Computed values

* monoclinic HfO$_{2}$ in P2$_{1}$/c, pair made of substitutional Sc on the Hf site and substitutional Ta on the Hf site, charge -1, spin 1/2, about C1 symmetry, nucleus: Hf with 7 O at 2.04 to 2.24 Å, 3.42 Å from the atom with the most spin: DD-PBE0 on HSE06 geometries Voronoi spin population of the atom 0.008 electrons